DFT results

compound, symmetry, case, functional, remark, result, observed
rutile (O₂Ti), -, -, DFT-PBEsol, doubtful, conduction-band effective mass 0.83 m_e, "O2Ti (anatase, I41/amd): electron mass = 1 m_e (approximate)"
Al₂C₂HfTa₃, P3m1, -, MACE-MPA-0 (machine-learned potential), -, arithmetic mean of the Voigt and Reuss shear moduli 109.8 GPa; Hill Young's modulus EH 275.2 GPa; stiffness matrix element C11 344.6 GPa; stiffness matrix element C12 127.3 GPa; stiffness matrix element C13 113.0 GPa; stiffness matrix element C33 285.9 GPa, -
Al₂BiLaO₆, Fm-3m, -, DFT-r2SCAN, doubtful: it includes the strain energy of another functional's geometry, formation energy per atom -2.98 eV/atom, -
ordered Ta₃.₅Nb₀.₅CN, Pm, -2.4% biaxial strain in the (010) plane, MACE-MPA-0 (machine-learned potential), -, volume 13.2 Å³/atom, -
oldhamite (CaS), -, at 1.5 GPa, DFT-r2SCAN, -, Tm 2966 K, "CaS (cubic, Fm-3m) at ambient pressure: melting point = 2525 °C"
Fe₃Y, R-3m, +1% biaxial strain in the (0001) plane, PET-OMat-S (machine-learned potential), -, total energy per atom referenced to zero strain 1.513 meV per atom; mean in-plane normal stress in the tension-positive convention 1.611 GPa, -
LiMnO₄Sb, P4₃22, -, PBE+U, -, magnetic moment per atom 0.00 μ_B/atom, -
MoNb, Cmmm, at 16 GPa, DFT-PBE, -, volume 15.7 Å³/atom, -
ordered Zn₀.₅Hg₀.₅S, P-4m2, +0.75% uniaxial strain along [100], DFT-PBEsol, -, c 5.660 Å; ρ_calc 6.188 g/cc; mean nearest-neighbour distance 2.387 Å; shortest bond length from S to its first coordination sphere 2.337 Å; largest S–ligand distance in the first coordination shell 2.533 Å; average lateral strain -0.246 %, -
CoCu₂F₅, C2/c, -, DFT-r2SCAN, -, largest atomic spin magnetic moment 2.760 μ_B, -
GaSbSeTe₂, -, atomically thin sheet, HSE03, doubtful, ionization potential 4.91 eV, -
SnGeSi4N8, Pm, +3% biaxial strain in the (001) plane, GFN1-xTB (tight binding), -, calculated smallest valence-to-conduction band gap at the same k-point 1.640 eV, -
diamond cubic Si, Fd-3m, -, DFT-PBE, -, arithmetic mean of the Voigt and Reuss shear moduli 62.12 GPa; Hill Young's modulus EH 151.1 GPa; stiffness matrix element C11 152.5 GPa; stiffness matrix element C12 56.69 GPa; stiffness matrix element C44 73.89 GPa, "shear modulus = 66.6 GPa (isotropic aggregate from single-crystal elastic data), Young's modulus = 162 GPa, C11 = 165.7 GPa (single crystal, 293 K, ultrasonic), C12 = 63.9 GPa (diamond, single crystal, pure), C44 = 79.6 GPa (diamond, single crystal, pure)"
Zr4AlInN2, P-6m2, -, DFT (LDA), -, N(E) within ~0.2 eV of EF 0.368 states/eV per atom, -
BrINi, R3m, +4.5% biaxial strain in the (0001) plane, rev-vdW-DF2, -, strain perpendicular to the (0001) plane -2.871 %, -
CCl₄Pb₄, I4/mmm, -, DFT-r2SCAN, -, formation energy per atom -0.37 eV/atom, -